Simulation summary

Q: What does PBEsol give for Ni₈CuAu (C2/m) (remark: doubtful: it relaxed to a cell whose proportions differ from the given one's by over 8%)?
A: The energy of mixing ΔE_mix (reference states: Ni₄Cu and Ni₄Au, both in space group Immm) is 0.121 meV per atom, the isotropic Poisson ratio (VRH) is 0.326, the longitudinal acoustic velocity (polycrystalline average) is 5.487 km/s, the S-wave velocity of the polycrystalline material is 2.788 km/s and the θD^el is 416.1 K.